{"formula": "CoPd₃", "sg": "P4/mmm", "case": "biaxially strained by +2% in the (001) plane, cell otherwise fixed", "xc": "HSE06 hybrid DFT", "lowest q = 0 optical phonon frequency ν_opt (minus sign if imaginary) [cm^-1]": 88.10}
{"formula": "Cd₃Se₂Te", "sg": "C222", "xc": "DFT (PBEsol)", "lowest q = 0 optical phonon frequency ν_opt (minus sign if imaginary) [cm^-1]": 36.16, "direction-averaged lattice contribution to the thermal conductivity at 300 K [W/mK]": 4.211, "κl,avg (300 K, no isotope scattering) [W/mK]": 4.254}